Q: What does PET-OMat-S (machine-learned potential) give for Y4CoRh5Sn4 [Pm]?
A: The lowest Γ-point phonon frequency excluding acoustic modes (imaginary reported as negative) is 76.06 cm-1.